DFT results

Ag substituting for Ni in amorphous Ni₆₀Nb₄₀, mean of the per-site values / r2SCAN (remark: not checked against measurements; a learned potential made the glass; only 1 site gave a value; sites were chosen for an easy hop of the host's atom) / vacancy binding energy, E_b, with a neighbouring Ni vacancy (positive if attractive): 0.26 eV / barrier to jump into a neighbouring Ni vacancy: 0.09 eV
Ge substituting for Ni in amorphous Ni₅₀Zr₅₀, mean of the per-site values / RPBE on r2SCAN geometries (remark: not checked against measurements; a learned potential made the glass; only 2 sites gave a value; sites were chosen for an easy hop of the host's atom) / vacancy binding energy, E_b, with a neighbouring Ni vacancy (positive if attractive): 0.12 eV / barrier to jump into a neighbouring Ni vacancy: 0.59 eV